According to r²SCAN+rVV10//rev-vdW-DF2, the conversion of surface-bound Me-amd and CH3CH2OH into surface-bound HMe-amd and CH3CH2O on rhodium (111) (HMe-amd: N,N'-dimethylacetamidine, Me-amd: N,N'-dimethylacetamidinate) (remark: the same calculation in rev-vdW-DF2 missed its lab check; the slab's lower magnetic state isn't used) has an activation barrier from the separately adsorbed reactants of 0.20 eV.

According to RPBE//rev-vdW-DF2, the reaction CH3C(O)O* + O* → CH2C(O)O* + OH* on Ir(211) has an activation barrier from the separately adsorbed reactants of 2.49 eV.

According to r²SCAN+rVV10//rev-vdW-DF2, N2H4* + I* → NH2NH* + HI* on Mo(111) (remark: the same calculation in rev-vdW-DF2 missed its lab check) has an activation barrier from the separately adsorbed reactants of 2.59 eV.

According to optB88-vdW//rev-vdW-DF2, the reaction CHCHCHCHCO* + O* → CCHCHCHCO* + OH* on Co(0001) (remark: the same calculation in rev-vdW-DF2 missed its lab check) has an activation barrier from the separately adsorbed reactants of 1.21 eV.

At the rev-vdW-DF2 level, the reaction CH3C(O)CHC(CH2)O* + O* → CH2C(O)CHC(CH2)O* + OH* on Ru(10-11) (remark: this method missed its lab check) shows an activation barrier from the separately adsorbed reactants of 1.03 eV.

According to rev-vdW-DF2, the conversion of adsorbed Ti(NH2)F and adsorbed hydrogen into adsorbed Ti(NH2) and adsorbed HF on N/Ti-terminated TiN(100) (remark: this method missed its lab check; freeing the products takes more than this barrier; a much lower path may exist; a reactant or product has no intact minimum) has an activation barrier from the separately adsorbed reactants of 2.54 eV.

According to r²SCAN+rVV10//rev-vdW-DF2, MoF6_ads + H_ads → MoF5_ads + HF_ads on Mo2N(001) (β phase, Mo/N-terminated) (remark: the same calculation in rev-vdW-DF2 missed its lab check; may include the slab's own magnetism; the saddle has no imaginary mode on a rigid slab; a lower path, on which other bonds change too, may exist) has an activation barrier from the separately adsorbed reactants of 1.42 eV.

According to RPBE//rev-vdW-DF2, the reaction RuH2(PF3)4* + H* → RuH(PF3)4* + H2* on Al-terminated RuAl(100) has an activation barrier from the separately adsorbed reactants of 0.24 eV.

At the optB88-vdW//rev-vdW-DF2 level, the elementary step Al(C2H5)3I* + TiI3* → Al(C2H5)2I* + Ti(C2H5)I3* on the Al-terminated (110) surface of γ-TiAl (remark: the same calculation in rev-vdW-DF2 missed its lab check; the program warned about an electronic state; only an estimate, as no saddle converged) shows an activation barrier from the separately adsorbed reactants of 0.35 eV.

At the optB88-vdW//rev-vdW-DF2 level, AlI3* + NiCl2* -> AlClI3* + NiCl* on Al/Ni-terminated NiAl (110) (remark: the same calculation in rev-vdW-DF2 missed its lab check; close to its periodic image, so may depend on the cell's size; only an estimate, as no saddle converged; further bonds break past the saddle) shows an activation barrier from the separately adsorbed reactants of 0.39 eV.

At the optB88-vdW//rev-vdW-DF2 level, the step in which adsorbed AlH(CH3)2Br and adsorbed TaBr4 react to give adsorbed Al(CH3)2Br and adsorbed TaHBr4 on Al-terminated Al3Ta(110) (remark: the same calculation in rev-vdW-DF2 missed its lab check; close to its periodic image, so may depend on the cell's size; the barrier may be too low, as DFT didn't follow the whole path; a much lower path may exist) shows an activation barrier from the separately adsorbed reactants of 2.26 eV.

At the optB88-vdW//rev-vdW-DF2 level, the reaction of adsorbed Ta(CH3)3Cl2 with adsorbed Si to form adsorbed Ta(CH3)3Cl and adsorbed SiCl on the Si-terminated (10-12) facet of TaSi2 (remark: the same calculation in rev-vdW-DF2 missed its lab check; a lower path, on which other bonds change too, may exist) shows an activation barrier from the separately adsorbed reactants of 1.44 eV.

According to optB88-vdW//rev-vdW-DF2, the elementary step TiI2(ads) + H(ads) → TiI(ads) + HI(ads) on the Al-terminated (110) surface of Al3Ti (remark: the same calculation in rev-vdW-DF2 missed its lab check; only an estimate, as no saddle converged) has an activation barrier from the separately adsorbed reactants of 2.02 eV.

At the rev-vdW-DF2 level, Al-to-Rh ligand transfer on Al/Rh-terminated RhAl(110) (Al(CH3CH(CH2)CH3)3Cl* + RhCl2* → Al(CH3CH(CH2)CH3)2Cl* + Rh(CH3CH(CH2)CH3)Cl2*) (remark: this method missed its lab check; a much lower path may exist; further bonds break past the saddle) shows an activation barrier from the separately adsorbed reactants of 1.21 eV.

According to r²SCAN+rVV10//rev-vdW-DF2, the reaction Si2H6* + Cl* → SiH3SiH2* + HCl* on Si-terminated C49-TiSi2(021) (axes a < c < b) (remark: the same calculation in rev-vdW-DF2 missed its lab check; DFT didn't follow the whole path) has an activation barrier from the separately adsorbed reactants of 0.93 eV.

At the r²SCAN+rVV10//rev-vdW-DF2 level, the reaction Cu(acac)* + H* → Cu* + Hacac* on Al-terminated θ-CuAl2(001) (Hacac: acetylacetone (enol), acac: acetylacetonate) (remark: the same calculation in rev-vdW-DF2 missed its lab check; the surface itself rearranges) shows an activation barrier from the separately adsorbed reactants of 1.24 eV.

According to r²SCAN+rVV10//rev-vdW-DF2, the surface reaction MoOCl4* + SiI3* ⟶ MoOCl3* + SiClI3* on the Si-terminated tetragonal MoSi2(112) slab (remark: the same calculation in rev-vdW-DF2 missed its lab check; the surface itself rearranges; a much lower path may exist) has an activation barrier from the separately adsorbed reactants of 1.85 eV.

At the RPBE//rev-vdW-DF2 level, the reaction of adsorbed MoOCl4 with adsorbed Si to form adsorbed MoOCl3 and adsorbed SiCl on the Si-terminated (110) facet of Mo3Si shows an activation barrier from the separately adsorbed reactants of 0.49 eV.

According to r²SCAN+rVV10//rev-vdW-DF2, CCHCHCHC* + O* → CCHCCHC* + OH* on Ni(111) (remark: the same calculation in rev-vdW-DF2 missed its lab check; a much lower path may exist) has an activation barrier from the separately adsorbed reactants of 1.89 eV.

At the r²SCAN+rVV10//rev-vdW-DF2 level, the reaction RuO(OH)* + H* → RuO* + H2O* on Ru/Si-terminated CsCl-type RuSi(110) (remark: the same calculation in rev-vdW-DF2 missed its lab check; the saddle is only one stage's, and another may be higher; the barrier may be too low, as DFT didn't follow the whole path; DFT didn't follow the whole path) shows an activation barrier from the separately adsorbed reactants of 1.40 eV.

At the RPBE//rev-vdW-DF2 level, the elementary step Si2H6(ads) + I(ads) → SiH3SiH2(ads) + HI(ads) on the Si-terminated (10-12) surface of NbSi2 (remark: only an estimate, as no saddle converged) shows an activation barrier from the separately adsorbed reactants of 1.28 eV.

At the RPBE//rev-vdW-DF2 level, the conversion of adsorbed Sc(CH3)Br2 and adsorbed hydrogen into adsorbed ScBr2 and adsorbed CH4 on Al/Sc-terminated Al3Sc(111) (remark: the saddle is only one stage's, and another may be higher; DFT didn't follow the whole path) shows an activation barrier from the separately adsorbed reactants of 0.74 eV.

At the rev-vdW-DF2 level, CH3N(CH)CH3* + O* → CH3N(C)CH3* + OH* on W(110) (remark: this method missed its lab check) shows an activation barrier from the separately adsorbed reactants of 1.18 eV.

At the optB88-vdW//rev-vdW-DF2 level, the reaction HCl* + O* → OH* + Cl* on Si-terminated MnP-type RhSi(011) (axes b < a < c) (remark: the same calculation in rev-vdW-DF2 missed its lab check) shows an activation barrier from the separately adsorbed reactants of 0.05 eV.